Simulation summary

* Sc5Rh4Si6 in Immm, #71: DFT (r2SCAN) density of states at the Fermi energy 0.45 per eV per atom
* TlPuCl5 in C2/c, #15: r²SCAN+rVV10 electron effective mass along a direction 2° from [001] 11 m_e, b-axis electron effective mass 36 m_e
* Eu2Cu6P5 in I4/mmm: DFT (r2SCAN) unscreened free-carrier plasma energy ħω_p 2.84 eV, minimum principal-axis bare plasma energy ħω_p,min 2.19 eV, lowest plasmon energy ħω_pl 16.99 eV, opaque-surface solar absorptance α_sol 55 %, luminous transmittance T_lum for a 10 nm thin film 33 %, hyperbolic spectral bandwidth Δ(ħω) 0.00 eV
* La2Ni2ZnGa3 in Cmmm, #65: DFT (r2SCAN) ⟨q_Bader⟩(La) 1.48 e, ⟨q_Bader⟩(Ni) -0.64 e, ⟨q_Bader⟩(Zn) -0.09 e, ⟨q_Bader⟩(Ga) -0.53 e
* C2H7Cl2MnNO2 in C2/c, #15: r²SCAN+U+rVV10 shifted to the HSE06 gap long-wavelength refractive index 1.64, clamped-ion dielectric permittivity ε(∞) 2.70, 589 nm refractive index 1.66, optical anisotropy Δn in the long-wavelength limit 0.095, double refraction for 589 nm light 0.101, constringence 50
* CsTiP2S8 in Cc, #9: hybrid DFT (HSE06) theoretical bandgap energy 2.4 eV
* Y2MgPd in P4/mmm, #123: DFT (r2SCAN) imaginary part of the dielectric constant due to interband transitions at 0.5 eV 78, imaginary part of the dielectric constant due to interband transitions at 0.75 eV 52, imaginary part of the dielectric constant due to interband transitions at 1 eV 27, imaginary part of the dielectric constant due to interband transitions at 1.25 eV 19, imaginary part of the dielectric constant due to interband transitions at 1.5 eV 14, imaginary part of the dielectric constant due to interband transitions at 2 eV 11
* LaScAu4Zn2 in R-3m: DFT (r2SCAN) L* value 81, color coordinate a* 2, CIELAB yellow-blue coordinate b* 6, CIELAB chroma 6
* Ti3Zn2N in P4132, #213: DFT (r2SCAN) normalized volume derivative of the magnetic moment, (V/M)(dM/dV) 2.35, inverse volume compressibility 156 GPa
* BaCa2MoN4 in Pmn21, #31: DFT (r2SCAN) mean Bader basin volume V_Bader of Ba 27.1 Å^3, mean Bader basin volume V_Bader of Ca 13.8 Å^3, mean Bader basin volume V_Bader of Mo 12.4 Å^3, mean Bader basin volume V_Bader of N 19.9 Å^3
* C6H8ClN3O2 in P21/c, #14: r²SCAN+rVV10 shifted to the HSE06 gap long-wavelength refractive index 1.79, clamped-ion dielectric permittivity ε(∞) 3.21, 589 nm refractive index 1.86, optical anisotropy Δn in the long-wavelength limit 0.394, double refraction for 589 nm light 0.509, constringence 12
* Mg3Mo2Al18 in Fd-3m, #227: DFT (r2SCAN) Mo–Al nearest-neighbor distance 2.59 Å, nearest-neighbour spacing d(Al–Al) 2.70 Å, Mg–Al nearest-neighbor distance 3.10 Å, nearest-neighbour spacing d(Mg–Mg) 3.15 Å
* MgZr2TiC in P4/mmm: DFT (r2SCAN) density of states at the Fermi energy 0.29 per eV per atom
* SrAgAsO4 in Cmcm, #63: DFT (r2SCAN) ratio of bulk to shear moduli (K/G) 3.39, longitudinal speed of sound 4.78 km/s, shear sound velocity 2.20 km/s, Debye sound velocity vD 2.48 km/s, Debye temperature 298 K, minimum lattice contribution to the thermal conductivity 0.83 W/(m·K)
* RhV3S8 in C2, #5: r²SCAN+rVV10 bare plasma frequency ωpl 0.17 eV, RMS Fermi velocity 1.28 ×10⁵ m/s, lowest plasma frequency ωp 0.07 eV, ħω_p (max) 0.24 eV, degree of spin polarization of the current 100 %
* NiAsP in P21/c: DFT (r2SCAN) Vzz(Ni) 0.97 ×10²¹ V/m², EFG asymmetry parameter η at the Ni site 0.21, absolute value of the nuclear quadrupole coupling constant of nickel 3.81 MHz, max. NQR freq. (Ni) 1.92 MHz, Vzz(As) 6.07 ×10²¹ V/m², EFG asymmetry parameter η at the As site 0.34
* Rb2NaGaAs2 in Ibam: r²SCAN + SOC spin splitting of the valence band 0.00 meV, valence-band spin-splitting strength αv 0.00 eV Å, SOC-induced conduction-band spin splitting 0.00 meV, spin-splitting coefficient αCB 0.00 eV Å
* Ba7Ta2Nb4O21 in R-3m, #166: DFT (r2SCAN) bare plasma frequency ωpl 1.79 eV, RMS Fermi velocity 3.53 ×10⁵ m/s, bulk resistivity × electron mean free path 58.1 ×10⁻¹⁶ Ω m², lowest plasma frequency ωp 0.02 eV, ħω_p (max) 2.19 eV, resistivity–mean free path product along the best axis 38.7 ×10⁻¹⁶ Ω m²
* LaScSi in I4/mmm, #139: DFT (r2SCAN) Vzz(La) 1.36 ×10²¹ V/m², EFG asymmetry parameter η at the La site 0.00, absolute value of the nuclear quadrupole coupling constant of lanthanum 6.78 MHz, max. NQR freq. (La) 1.45 MHz, Vzz(Sc) 1.94 ×10²¹ V/m², EFG asymmetry parameter η at the Sc site 0.31
* La5PdSe4 in I4/mmm, #139: r²SCAN+rVV10 heat of formation -1.9 eV/atom
* Ti3Cu2Zn in P2/m, #10: DFT (r2SCAN) occupation n_3d per Ti atom 3.1, EF-referenced center of mass of the occupied Ti 3d partial DOS -1.59 eV, occupation n_3d per Cu atom 9.6, EF-referenced center of mass of the occupied Cu 3d partial DOS -3.45 eV, occupation n_3d per Zn atom 9.9, EF-referenced center of mass of the occupied Zn 3d partial DOS -7.30 eV
* Mn2Pd4Pt3 in C2/m, #12: DFT (r2SCAN) density of states at the Fermi energy 0.90 per eV per atom
* La3Ni7Ge4 in C2/m, #12: DFT (r2SCAN) Ni–Ge nearest-neighbor distance 2.32 Å, La–Ni nearest-neighbor distance 2.90 Å
* Mg3Sn4 in R-3m, #166: DFT (r2SCAN) (remark: elastically unstable) stiffness coefficient c11 48.5 GPa, stiffness coefficient c12 49.6 GPa, stiffness coefficient c13 38.9 GPa, stiffness coefficient c33 56.4 GPa, stiffness coefficient c44 3.1 GPa, stiffness coefficient c14 -5.7 GPa